Simulation summary

Task: estimate the PBEsol result for trigonal InGa2Sb3 (space group P3m1).
Answer: volume 30.5 Å³ per atom

Task: estimate the LDA result for cubic VNiSi (space group F-43m) ((111) plane strained biaxially by +1.5%).
Answer: net magnetic moment 0.30 μB per atom

Q: What does r²SCAN+D3(BJ) give for orthorhombic NbZr3O8 (space group Pmm2) (remark: doubtful: it includes the strain energy of another functional's geometry)?
A: The formation energy is -3.45 eV per atom.

Q: What does r2SCAN give for orthorhombic BaAg2SnS4 (space group I222) ((001) plane strained biaxially by +1%)?
A: The longest distance from S to its first shell of neighbours is 2.468 Å.

Task: estimate the RPBE+D3 result for cubic Li2LaIn (space group Fm-3m).
Answer: density of states within about 0.2 eV of the Fermi level 0.302 states/eV per atom and mean Fermi velocity 3.640 10⁵ m/s

Q: What does RPBE give for hexagonal CoTe (cobalt monotelluride) (space group P63/mmc)?
A: The volume is 18.0 Å³ per atom.

Task: estimate the PBE0 result for NiAs-type MnSe (space group P63/mmc) (-1% biaxial strain in the (0001) plane).
Answer: largest spin moment on one atom 4.390 μB

Q: What does PBEsol give for monoclinic Al3InO6 (space group Pc)?
A: The lattice constant a is 4.960 Å, the lattice constant b is 5.107 Å, the lattice constant c is 8.766 Å, the density is 5.264 g/cm³, the mean distance to the nearest neighbour is 1.903 Å and the β of the conventional cell is 124.0 °.

Q: What does revPBE give for orthorhombic TiCoCuAl (space group Pmmm) (in the TiCoPtAl lattice)?
A: The density of states within about 0.2 eV of the Fermi level is 0.967 states/eV per atom, the mean Fermi velocity is 2.661 10⁵ m/s, the spin polarisation near the Fermi level is -10.39 % and the largest spin moment on one atom is 0.804 μB.

Q: What does GFN1-xTB (tight binding) give for TaMo3S8 (space group Imm2) (+3% biaxial strain in the (010) plane) (remark: doubtful: it relaxed to a cell whose proportions differ from the given one's by over 8%)?
A: The density of states within about 0.4 eV of the Fermi level is 0.370 states/eV per atom, the energy relative to the unstrained cell is 18.34 meV/atom and the mean in-plane stress, positive in tension is 5.159 GPa.

Q: What does PBE give for SrFe2P2 (space group I4/mmm) (at 2.5 GPa)?
A: The density of states within about 0.2 eV of the Fermi level is 0.458 states/eV per atom.

Q: What does MACE-MPA-0+D3(BJ) (machine-learned potential) give for CaIrS2O (space group Cmcm)?
A: The volume is 16.0 Å³ per atom.